Ag2Cu3, film with its surfaces parallel to the (101) planes, about 8 Å thick, with Ti for the outermost Ag / HSE12 (remark: doubtful) / WF: 4.12 eV
tetragonal Mo4GaTe4S4 (I-4m2), Se substitutional on S (Se(S)), 1 in 8 / GGA-PBEsol / unit cell dimension a: 7.443 Å / c-axis lattice parameter: 10.53 Å / average distance from the dopant site to its 3 nearest neighbors: 2.482 Å / atomic volume change ΔΩ/Ω0: 0.191 %